First-principles data

We ran DFT-r2SCAN on cubic IrOsFe2 (Fm-3m, no. 225) and found that its net spin moment is 0.00 μB per atom.

When trigonal OsSc2CsS2 (P-3m1, no. 164) is calculated with DFT-r2SCAN, the net spin moment is 0.00 μB per atom.

We ran DFT-r2SCAN on hexagonal Ir3W3C2 (P-6m2, no. 187) and found that its net spin moment is 0.00 μB per atom.

When orthorhombic TcTa2B2 (Pmmn, no. 59) is calculated with DFT-r2SCAN, the net spin moment is 0.00 μB per atom.